First-principles data

Si<sub>3</sub>N<sub>4</sub>(0001) (β phase, NH<sub>2</sub>: 6.0 nm⁻², NH: 6.0 nm⁻²), N atom (in C8H24N4Ta; bonded to 2 C and Ta; accepting an H bond from N; one of 4 alike) of the adsorbed product of the step N-H* + Ta(NMe2)5 → N-Ta(NMe2)4* + HNMe2, coverage 0.67 per nm² by HSE06 ΔSCF on r2SCAN+rVV10 geometries (remark: its lab check passed, but had no case like this; the product may have lower forms) -> N 1s binding energy (referenced to the vacuum level of the adsorbate-free surface, calibrated to one measured line) 401.68 eV, N 1s core-level shift with respect to the substrate line 1.25 eV
OH-terminated α-cristobalite SiO<sub>2</sub>(101) bearing 4.9 single Si–OH groups per square nanometer, N atom (in C6H19GaN3; bonded to 2 C and Ga; accepting an H bond from O) of reacted Ga(NMe2)3 (turned into C6H19GaN3 (with H from the slab, on O)), coverage 0.61 per nm² by r2SCAN ΔSCF on r2SCAN+rVV10 geometries (remark: its lab check passed, but had no case like this; other products may be lower) -> N 1s binding energy (referenced to the vacuum level of the adsorbate-free surface, calibrated to one measured line) 404.36 eV
surface-hydroxylated m-HfO<sub>2</sub>(-111) (2.3 OH_t and 2.3 OH_br per nm²), N atom (bonded to 2 H and C, and to Hf of the surface; donating an H bond to O) of intact adsorbed BuNH2, coverage 0.76 per nm² by HSE06 ΔSCF on r2SCAN+rVV10 geometries (remark: its lab check passed, but had no case like this) -> N 1s binding energy (referenced to the vacuum level of the adsorbate-free surface, calibrated to one measured line) 404.61 eV
adsorbate-free Ru(0001), N atom (bonded to N and O, and to Ru of the surface) of intact adsorbed N2O, coverage 0.99 per nm² by RPBE ΔSCF on r2SCAN+rVV10 geometries (remark: at best metastable, as a reacted form is lower) -> N 1s core-level binding energy relative to E<sub>F</sub> (calibrated against one experimental peak) 399.11 eV